First-principles data

Crystal & Symmetry & Method & Result \\
\hline
MgNiAu$_{2}$ & P4/mmm, No. 123 & DFT (r2SCAN) & absorption cross section per unit volume of a small sphere in water from 400 to 700 nm 15 μm²/μm³; absorption cross section per unit volume of a small sphere in water from 700 to 1350 nm 4.4 μm²/μm³ \\
TlSrInF6 & Imma & DFT (r2SCAN) & m$_{e}$* along a 0.78 m₀; electron m* (∥ b) 0.98 m₀; electron effective mass along [001] 24 m₀ \\
Zr$_{2}$Bi & Cmcm, No. 63 & DFT (r2SCAN) & R(450 nm) 48 %; R(550 nm) 48 %; R(633 nm) 51 %; R(650 nm) 52 % \\
LaBi$_{2}$Sb & P4/mmm, No. 123 & r2SCAN+rVV10 & DOS-weighted average of E − E$_{F}$ over occupied Bi 6p states -2.79 eV; 5s-projected electron count per Sb site in the occupied bands 1.7; DOS-weighted average of E − E$_{F}$ over occupied Sb 5s states -9.15 eV; 5p-projected electron count per Sb site in the occupied bands 3.3; DOS-weighted average of E − E$_{F}$ over occupied Sb 5p states -2.69 eV \\
IrAu$_{2}$Zn$_{3}$ & Cmmm, No. 65 & DFT (r2SCAN) & formation energy -0.2 eV atom⁻¹ \\
Fe2Ga2S5 & P63/mmc & hybrid DFT (HSE06) & computed VBM–CBM gap 1.3 eV \\
VPd2Pt & I4/mmm & DFT (r2SCAN) & largest sphere-integrated spin magnetic moment 1.46 μ_B \\
La$_{5}$InSn$_{3}$ & P6$_{3}$/mcm, No. 193 & DFT (r2SCAN) & shortest La–In distance 3.28 Å; shortest La–Sn distance 3.31 Å; nearest-neighbour La–La distance 3.45 Å \\
DyNi(SO4)(OH)3 & Pnma & r2SCAN+U & b-axis hole effective mass 4.4 m₀; m$_{h}$* (∥ c) 29 m₀; m$_{h}$* along a 30 m₀ \\
La$_{4}$CoCl$_{5}$ & C2/m, No. 12 & r2SCAN+rVV10 & 3p-projected electron count per Cl site in the occupied bands 5.4; Cl 3p-band center vs. VBM (occupied states) -6.03 eV \\
Na$_{8}$Sb$_{2}$Se & Immm, No. 71 & r2SCAN+SOC & valence-band spin splitting Δ$_{v}$ 0.00 meV; valence-band spin-splitting coefficient α 0.00 eV Å; conduction-band spin splitting 0.00 meV; coefficient α of the linear-in-k spin splitting in the conduction band 0.00 eV Å \\
V$_{2}$FeCo & P4/mmm, No. 123 & DFT (r2SCAN) & EFG tensor eigenvalue V$_{zz}$ for Co -0.52 ×10²¹ V/m²; Co-site field-gradient asymmetry parameter 0.00; Co quadrupolar coupling magnitude 5.30 MHz; highest-frequency Co NQR line 1.14 MHz \\
C14H26Cl4Hg2N2O4P2S2 & P-1 & r2SCAN+rVV10 & average Bader charge of N -1.67 e; average Bader charge of H 0.08 e; average Bader charge of Hg 0.82 e; average Bader charge of C 0.16 e; average Bader charge of P 3.33 e; average Bader charge of O -1.37 e \\
BaLa2Ta2N6 & I4/mmm & DFT (r2SCAN) & mean atoms-in-molecules (AIM) basin volume for Ba 23.7 Å3; mean atoms-in-molecules (AIM) basin volume for La 19.5 Å3; mean atoms-in-molecules (AIM) basin volume for Ta 11.8 Å3; mean atoms-in-molecules (AIM) basin volume for N 15.2 Å3 \\
Mg$_{3}$Al$_{4}$Ge$_{2}$ & P$\bar{6}$2m, No. 189 & DFT (r2SCAN) & computed VBM–CBM gap 0.0 eV \\
TaNbMoMn & F-43m & DFT (r2SCAN) & magnetization 0.12 T; spin polarization at E$_{F}$ -55 % \\
YPt2Ga3 & P6/mmm & DFT (r2SCAN) & shortest Pt–Ga distance 2.62 Å; shortest Y–Pt distance 3.08 Å \\
SrMn$_{2}$P$_{4}$ & I4/mmm, No. 139 & DFT (r2SCAN) & Sr 4d partial density of states at the Fermi level per eV per Sr atom 0.14; Mn 3d partial density of states at the Fermi level per eV per Mn atom 0.66; P 3p partial density of states at the Fermi level per eV per P atom 0.13 \\
Zr6RuIn2 & P-62m & DFT (r2SCAN) & compression modulus 104 GPa \\
Ti$_{4}$Fe$_{3}$Ni & Pmmm, No. 47 & DFT (r2SCAN) & average Bader charge of Ti 1.26 e; average Bader charge of Fe -1.25 e; average Bader charge of Ni -1.31 e \\
La3Y2Ge3 & P63/mcm & DFT (r2SCAN) & ρλ along the worst axis 43.0 ×10⁻¹⁶ Ω m²; transport spin polarisation 2 % \\
Ca(AsF$_{6}$)F & P$\bar{1}$, No. 2 & DFT (r2SCAN) & computed direct gap E$_{g}$^dir 5.87 eV \\
MgInMoF$_{6}$ & P$\bar{3}$1c, No. 163 & r2SCAN+U & shortest Mg–F distance 2.00 Å; shortest Mo–F distance 2.07 Å; shortest In–F distance 2.75 Å \\
ordered AuIn$_{1.5}$Ga$_{0.5}$ & P$\bar{4}$m2, No. 115 & DFT (r2SCAN) & elastic stiffness constant C$_{11}$ 104 GPa; elastic stiffness constant C$_{12}$ 54.6 GPa; elastic stiffness constant C$_{13}$ 59.3 GPa; elastic stiffness constant C$_{33}$ 93.9 GPa; elastic stiffness constant C$_{44}$ 22.0 GPa; elastic stiffness constant C$_{66}$ 17.2 GPa \\
NbW$_{3}$Mo$_{8}$ & Cmmm, No. 65 & DFT (r2SCAN) & cell volume per atom 16 Å3/atom \\
Sc$_{6}$RuSb$_{2}$ & P$\bar{6}$2m, No. 189 & DFT (r2SCAN) & Re ε$_{r}$ at 633 nm wavelength 2.1; imaginary permittivity ε″ at 633 nm 10 \\
Na$_{3}$CoGa$_{3}$O$_{8}$ & R$\bar{3}$m, No. 166 & r2SCAN+U & computed VBM–CBM gap 1.7 eV \\
C28H22Cl4N2Pt & P-1 & r2SCAN+rVV10 & cell volume per atom 12 Å3/atom \\
InPuSn$_{2}$Cl$_{8}$ & P$\bar{1}$, No. 2 & r2SCAN+rVV10 & formation energy -1.6 eV atom⁻¹ \\
PbCdOF$_{2}$ & Cmcm, No. 63 & r2SCAN+rVV10 shifted to the HSE06 gap & refractive index along the a axis at 589 nm 2.05; refractive index along the b axis at 589 nm 2.06; RI at 589 nm (along c) 1.95 \\
Sc$_{3}$TaNb$_{2}$C$_{6}$ & C2/m, No. 12 & DFT (r2SCAN) & plasma frequency 3.48 eV; root-mean-square Fermi velocity 6.53 ×10⁵ m/s; product of resistivity and mean free path 27.3 ×10⁻¹⁶ Ω m²; lowest plasma frequency ω$_{p}$ 3.32 eV; largest principal plasma frequency 3.59 eV; resistivity–mean free path product along the best axis 25.9 ×10⁻¹⁶ Ω m² \\
tetraindium triselenide & Pnnm, No. 58 & r2SCAN+rVV10 shifted to the HSE06 gap & refractive index n (λ → ∞) 3.54; high-frequency dielectric constant 12.5; refractive index n (λ = 589 nm) 4.17; long-wavelength refractive-index anisotropy 0.583; optical birefringence at 589 nm 0.559; threshold energy for direct absorption of 1 per micrometer 0.63 eV \\